Calculated properties

r2SCAN-D4/SMD//B3LYP-D4 predicts that the reaction of NH₂OH, via its O atom, with the TiO₂ cluster model Ti(OH)₃-OTi(OH)₃ that breaks the Ti–O bond in aqueous solution (3 further explicit waters, etchant at 1 mol/L, a path on which the metal first binds the new group) (remark: this method missed its lab check; the metal has fewer neighbors than in many solids, so may react far more easily than its film; the metal may hold too few waters; ωB97M-V's barriers on metals are below measured ones; forms with a further bridge, which can be much lower, were left out) has a maximum Gibbs energy rise from the reactants or any minimum to a later transition state at 25 °C of 45.0 kJ/mol and a log₁₀(k_TST/s⁻¹) per bond (25 °C, [etchant] = 1 M) of 4.9.
ωB97M-V/SMD//B3LYP-D4 with 12 explicit outer waters and a learned potential's vibrations predicts that the aqueous conversion of [Cu(NO3)3(H2O)3]⁻ (octahedral, doublet, ligand bound by 3 O) to [Cu(NO3)3(H2O)2]⁻ (square pyramidal, doublet, ligand bound by 3 O) (balanced by liquid water; ligand, in any protonation state: nitrate) (remark: not checked against measurements; unsure by about 10 kJ/mol) has a ΔG° at 25 °C of 20.0 kJ/mol.
HSE06 ΔSCF on r2SCAN+rVV10 geometries gives a surface Zn atom (bonded to 4 O, and to O of the adsorbate; 1.2 Å below the adsorbate-free surface's top heavy atom; one of 2 alike) beside intact adsorbed hexafluoroacetylacetone (enol) on hydroxylated wurtzite ZnO(0001) (5.6 bridging OH/nm²) (coverage 0.92 per nm²) (remark: its lab check passed, but had no case like this; the slab has an unscreened polarization field; the slab's own field lowers the top's lines by roughly 0.2 eV against the substrate's; a bond of the surface opens) a zinc 2p3/2 core-electron binding energy shift (ΔCEBE) from the same level in the substrate of 0.23 eV.
r²SCAN predicts that Si (Fd-3m) with Cd on 1.56% of the Si sites (7.7×10²⁰ cm⁻³) (periodic array of neutral dopants, at the undoped r2SCAN lattice) has a mean linear strain ε_lin if the fixed-cell constraint were released of 0.252 % and a fractional lattice constant change divided by dopant number density of 3.26 Å3.
rev-vdW-DF2//r2SCAN+rVV10 gives the reaction Sr(NMe2)* + F* + HNMe2(g) → Sr(NMe2)2* + HF(g) at a top Sr atom (originally bonded to 7 F) on SrF₂(111) (1.29 nm² cell) (remark: not checked against measurements) a ligand-uptake reaction energy of 2.18 eV.
RPBE//rev-vdW-DF2 gives the reaction Mo(NH)(PF3)* → MoN(PF3)* + H* on Mo/N-terminated β-Mo2N(001) an activation barrier relative to the adsorbed reactant of 1.44 eV.
HSE predicts that Sn on Si's site next to interstitial Cu in alpha-quartz SiO2 [P3221] (in its lowest form at each charge) (remark: the supercell may bias an open shell's anisotropy; not checked against measurements) has a (+2/+1) charge transition level above the VBM at -1.5% hydrostatic volume change of 1.646 eV, a (+2/+1) charge transition level above the VBM at +1.5% hydrostatic volume change of 1.565 eV, a (+2/+1) charge transition level above the VBM at -2% biaxial strain in the (001) plane of 1.662 eV, a (+2/+1) charge transition level above the VBM at +2% biaxial strain in the (001) plane of 1.526 eV, a (+2/+1) charge transition level above the VBM at -1% strain under uniaxial stress along [100], most favorable defect orientation of 1.624 eV and a (+2/+1) charge transition level above the VBM at +1% strain under uniaxial stress along [100], most favorable defect orientation of 1.601 eV.
HSE06 on r2SCAN geometries predicts that an O atom (bonded to 2 In and 1 Zn; 2.77 Å from the defect) at an O vacancy with one H 2.8 Å away (charge -1; as H on metal; the missing O was bonded to 2 In, 1 Ga and 1 Zn; the metals nearest to the vacant site are In at 1.5 Å, In at 2.1 Å, Zn at 2.2 Å, Ga at 2.2 Å and Ga at 3.4 Å) in amorphous In-Ga-Zn oxide (In:Ga:Zn = 3:1:2) (remark: such values missed their lab check; a learned potential made the glass; metals trap two of the electrons, and in HSE06 such forms are almost never as stable as charge +1) has a NQCC C_Q for ¹⁷O of 3.80 MHz.
r²SCAN gives a single O₂ molecule in an interstitial position in amorphous 2:1 In-Zn oxide (mean over sites beside voids) (remark: a learned potential made the glass; not checked against measurements, and a related check on crystals missed) an E_CBM - E(0/2-) of 0.21 eV and an E_CBM - E(0/-) of 0.32 eV.
DD-PBE0 on r2SCAN geometries predicts that an additional gold atom in the amorphous Si₂N₂O matrix (charge -1, Fermi level at mid-gap, mean over cells' lowest sites) (remark: not checked against measurements; a learned potential made the glass) has a solution energy relative to a free Au atom of -0.72 eV.
r2SCAN on HSE06 geometries gives the point defect Os_Ga in wurtzite GaN (charge +3, spin 1, about C3v symmetry, nucleus: Ga with 4 N at 1.92 to 2.08 Å, 3.29 Å from the atom with the most spin, mean of 3 alike) a C_Q(⁶⁹Ga) of 41.3 MHz and a ∫(ρ↑ − ρ↓) dV over the atom's Voronoi cell of 0.013 electrons.
RPBE//rev-vdW-DF2 gives HF adsorbed on Al-terminated Ni2Al3(10-11) (remark: the same calculation in rev-vdW-DF2 missed its lab check on binding energies) a free energy of adsorption with harmonic vibrational contributions at 200 °C and 10 Pa of 0.83 eV, a free energy of adsorption with harmonic vibrational contributions at 300 °C and 10 Pa of 1.03 eV and a free energy of adsorption with harmonic vibrational contributions at 400 °C and 10 Pa of 1.23 eV.
r2SCAN+rVV10 gives the band of the rock of NH2 bonded to Si (mixed with the Si-N stretch of NH2 bonded to Si; the higher in wavenumber of 2 such; 4 modes per cell) at the reacting site after the step N-MoF5* + NH3 → N-MoF4(NH2)* + HF (earlier: MoF6 binds at N-H and loses F as HF; one surface proton had also moved) on β-Si3N4(0001) with 6.0 NH2 and 6.0 NH per nm² (1.5 nm² cell) (remark: the product may have lower forms; less sure, as it couples to atoms that were held) a contribution of the assigned motion to the band of 67 %.
HSE predicts that the point defect Ca_Al in wurtzite AlN (charge +1, spin 1, about Cs symmetry, nucleus: N with 3 Al at 1.91 to 1.94 Å and 1 Ca at 2.23 Å, with the most spin, mean of 2 alike) has an integrated p spin density inside the atomic PAW sphere of 0.493 electrons.
r2SCAN+rVV10 gives Ga-substituted wurtzite Zn₀.₆₇Mg₀.₃₃O (cation-site fraction 4.17%) with compensating cation vacancies (cation-site fraction 2.08%) (stress-free, one quasi-random Zn29Mg16Ga2O48 cell) (remark: the same calculation in HSE06 missed its lab check) a calculated energy band gap (counting any defect levels) of 1.57 eV.
RPBE//rev-vdW-DF2 predicts that *SiH₂SiH₂SiH₂ → *SiH₂SiH₂ + *SiH₂ on the Si-terminated (110) facet of Mo₅Si₃ (remark: the saddle has no imaginary mode on a rigid slab) has an activation barrier relative to the adsorbed reactant of 0.92 eV.
harmonic transition-state theory on RPBE//rev-vdW-DF2 predicts that Al(C₂H₅)₃Cl_ads → Al(C₂H₅)₃_ads + Cl_ads on aluminum-terminated NiAl(100) has a base-10 logarithm of the forward reaction rate constant in s⁻¹ at 200 °C of 7.9, a base-10 logarithm of the forward reaction rate constant in s⁻¹ at 300 °C of 8.9, a base-10 logarithm of the forward reaction rate constant in s⁻¹ at 400 °C of 9.6 and a common logarithm of the rate constant of the back reaction in s⁻¹ per site, at 300 °C and unit coverages of 9.4.
r2SCAN-D4//ωB97X-D3(BJ) predicts that the gas-phase abstraction SiH2Cl2 + GeH3 → SiH2Cl + GeH3Cl (remark: the same calculation in ωB97M-V missed its lab check on activation energies) has a H(TS) − H(separated reactants) at 298 K on the doublet (S = 1/2) surface of 76.5 kJ/mol.
transition-state theory with Eckart tunneling on r2SCAN-D4//ωB97X-D3(BJ) gives the protolytic ligand substitution of TaBr₅(g) with (CH₃)₃CNH₂(g) that produces Ta((CH₃)₃CNH)Br₄(g) and releases HBr(g) (remark: the same calculation in ωB97M-V missed its lab check on rates) a log₁₀[k_∞(100 °C)/(cm³ molec⁻¹ s⁻¹)] of -20.2, a log₁₀[k_∞(200 °C)/(cm³ molec⁻¹ s⁻¹)] of -19.3, a log₁₀[k_∞(300 °C)/(cm³ molec⁻¹ s⁻¹)] of -18.6 and a log₁₀[k_∞(400 °C)/(cm³ molec⁻¹ s⁻¹)] of -18.1.
r2SCAN molecular dynamics predicts that the recoil ejection of H from the surface of (111) face of silicon with every top atom singly terminated by hydrogen and a subsequent HF loading of 3.5 nm⁻² (kick along the outward normal to the H atom, which has 1 H-Si bond to the surface and is outermost, 1.15 nm² cell at 0 K, one trajectory after a recoil of 4.511 eV) has a local moment μ_H (within atomic spheres, t = 1.87 fs) of 0.00 Bohr magnetons, a local moment μ_H (within atomic spheres, t = 4.01 fs) of 0.00 Bohr magnetons, a local moment μ_H (within atomic spheres, t = 6.72 fs) of 0.21 Bohr magnetons, a local moment μ_H (within atomic spheres, t = 10.25 fs) of 0.32 Bohr magnetons and a local moment μ_H (within atomic spheres, t = 16.19 fs) of 0.36 Bohr magnetons.
ωB97M-V with measured sublimation enthalpies gives the reaction Ru(Me-amd)2(CO)2(g) + HCHO(g) → Ru(s) + 2 C2H2(g) + 4 HCN(g) + 3 CO(g) + 6 H2(g) (Me-amd: N,N'-dimethylacetamidinate) (remark: this method missed its lab check) an enthalpy of reaction at 298 K of 10.93 eV.
PBEsol on r2SCAN geometries predicts that Ta migration by the vacancy mechanism in MoC [P-6m2] (on Mo's site, paired with a vacancy of Mo) (remark: not checked against measurements) has a vacancy–solute binding energy, positive for attraction of 0.22 eV.
r2SCAN on r2SCAN+rVV10 geometries predicts that 2H-phase MoS₂ (P63/mmc) with 3.12% Nb-for-Mo substitution (dopant concentration 5.8×10²⁰ cm⁻³) (bulk layered crystal, periodic array of neutral dopants, at the undoped r2SCAN+rVV10 lattice) (remark: the same calculation in HSE06 missed its lab check) has a SOC-induced change in optical effective mass (undoped host, rigid bands, same hole concentration) of 0.0 %.
harmonic transition-state theory on r2SCAN+rVV10//rev-vdW-DF2 gives the dissociation of adsorbed Al(CH₃)₃ into adsorbed Al(CH₃)₂ and CH₃ on Al-terminated Al₃Ta(110) with 5.7 preadsorbed I atoms per nm² (1.4 nm² cell) (remark: the same calculation in rev-vdW-DF2 missed its lab check on clean surfaces' barriers; an adsorbed state may be short-lived; the layer rearranges into a higher form than its reference, and a lower one may exist; only an estimate, as no saddle converged) a common logarithm of the rate constant of the back reaction in s⁻¹ per site, at 300 °C and unit coverages of 7.9.